First-principles data

crystal, symmetry, system, method, ¹³C isotropic hyperfine parameter a_iso [MHz], ¹³C anisotropic hyperfine parameter b (A∥ = a + 2b) [MHz], atomic spin population (Voronoi partitioning) [electrons], s-orbital spin population in the atom's PAW sphere [electrons], PAW-sphere p spin population of the atom [electrons]
4H-SiC, P63mc, "C on Si's site next to Mg on Si's site, 4H polytype, charge +1, spin 3/2, on the hexagonal site of Si and the quasi-cubic site of Si, about Cs symmetry, nucleus: C with 3 Si at 1.85 to 1.87 Å, with the most spin", HSE06, 36.4, 19.9, 0.729, 0.028, 0.368